Calculated properties

crystal	space group	system	functional	remark	result
AgTiAl2	P-6m2	-	DFT-PBEsol	-	DOS near EF (about ±0.2 eV) 0.507 states/eV per atom; mean Fermi speed 3.705 10⁵ m/s
NbC	P-6m2	-	optB88-vdW	-	DOS near EF (about ±0.2 eV) 0.832 states/eV per atom; mean Fermi speed 3.604 10⁵ m/s
ZnSiN2 (zinc silicon nitride)	P-6m2, no. 187	-	r2SCAN+D3(BJ)	-	DOS near EF (about ±0.2 eV) 0.255 states/eV per atom; mean Fermi speed 5.173 10⁵ m/s
RhCo3	Pmm2, no. 25	-3% [001] uniaxial strain	DFT-PBE	-	DOS near EF (about ±0.2 eV) 1.063 states/eV per atom; mean Fermi speed 2.854 10⁵ m/s; spin polarisation near the Fermi level -39.18 %; highest spin moment of any atom 1.787 μB; ΔE vs. the undeformed cell 9.774 meV per atom; uniaxial stress σ (positive in tension) -8.722 GPa
TaCu	C2/m, no. 12	-	DFT-PBE	-	DOS near EF (about ±0.2 eV) 0.749 states/eV per atom
HfZr2TiN4	Pmm2	+2% biaxial strain in the (001) plane	DFT-PBE	-	DOS near EF (about ±0.2 eV) 0.318 states/eV per atom
MoPt2-type VNi2	-	+4.5% [100] uniaxial strain	DFT-r2SCAN	-	DOS near EF (about ±0.2 eV) 0.831 states/eV per atom; mean Fermi speed 3.206 10⁵ m/s
CdSn2Te3	P-3m1, no. 164	lattice parameters set to CdGe2Te3 values	DFT-PBE	doubtful	DOS near EF (about ±0.2 eV) 0.176 states/eV per atom
AgAu2Pt	F-43m, no. 216	-	RPBE	-	DOS near EF (about ±0.2 eV) 0.336 states/eV per atom; mean Fermi speed 8.666 10⁵ m/s
hexagonal close-packed elemental tantalum	-	-	WC	-	DOS near EF (about ±0.2 eV) 1.257 states/eV per atom
AuAgAl	R3m, no. 160	-	DFT-PBEsol	-	DOS near EF (about ±0.2 eV) 0.251 states/eV per atom; mean Fermi speed 10.49 10⁵ m/s
GeGaSbTe4	-	2D form	WC	-	DOS near EF (about ±0.2 eV) 0.391 states/eV per atom
NbPt2Se6	C2/m	on the lattice of NbPt2S6	PBE+D3(BJ)	-	DOS near EF (about ±0.2 eV) 0.454 states/eV per atom
Ta6CN2	P312	-	DFT-PBE	-	DOS near EF (about ±0.2 eV) 0.294 states/eV per atom
Sc2In	P63/mmc	-	DFT-PBE	-	DOS near EF (about ±0.2 eV) 1.348 states/eV per atom
Cu2Ag5In3	Pm, no. 6	at p = 3 GPa	DFT-PBE	-	DOS near EF (about ±0.2 eV) 0.321 states/eV per atom
CoNiB	Ima2, no. 46	-	DFT-PBEsol	-	DOS near EF (about ±0.2 eV) 1.001 states/eV per atom; spin polarisation near the Fermi level -24.37 %; highest spin moment of any atom 0.249 μB
CaY6Li	P-6m2, no. 187	-	vdW-DF2	-	DOS near EF (about ±0.2 eV) 2.052 states/eV per atom; polycrystalline shear modulus in the Voigt-Reuss-Hill approximation 12.70 GPa; Young's modulus (Voigt–Reuss–Hill average) 33.75 GPa; elastic stiffness c11 53.45 GPa; elastic stiffness c12 27.66 GPa; elastic stiffness c13 18.15 GPa
Li2Ag4ZnPb	R-3m, no. 166	under biaxial strain of -3.6% in the (0001) plane	DFT-PBE	-	DOS near EF (about ±0.2 eV) 0.291 states/eV per atom; ΔE vs. the undeformed cell 16.83 meV per atom; mean in-plane stress (negative in compression) -3.711 GPa
BiSbO2Te2	Cmmm, no. 65	at p = 6 GPa	optB88-vdW	-	DOS near EF (about ±0.2 eV) 0.334 states/eV per atom
SnCuO2	-	sheet, +2.4% uniaxial strain in its plane, at right angles to a shortest lattice vector	DFT-PBE	doubtful	DOS near EF (about ±0.2 eV) 0.304 states/eV per atom; ΔE vs. the undeformed cell 3.006 meV per atom
InGaNAs	R3m, no. 160	uniaxially strained by +3% along [11-20], zero transverse strain	DFT-PBEsol	-	DOS near EF (about ±0.2 eV) 0.294 states/eV per atom; ΔE vs. the undeformed cell 4.048 meV per atom; uniaxial stress σ (positive in tension) 2.253 GPa
NbMoGe2Si2	F222, no. 22	-2.25% [100] uniaxial strain	DFT (LDA)	-	DOS near EF (about ±0.2 eV) 0.457 states/eV per atom; ΔE vs. the undeformed cell 7.679 meV per atom; uniaxial stress σ (positive in tension) -7.696 GPa
TaPtS4	P2/m, no. 10	-	DFT (LDA)	-	DOS near EF (about ±0.2 eV) 0.544 states/eV per atom